{"compound": "SnMo6S8", "space_group": "R-3", "system": "(10-10)-plane biaxial strain: +1.6%, cell clamped out of plane", "method": "DFT (PBEsol)", "strain-induced change in total energy [meV/atom]": 5.854, "mean in-plane stress σ_∥ (positive = tensile) [GPa]": 3.227}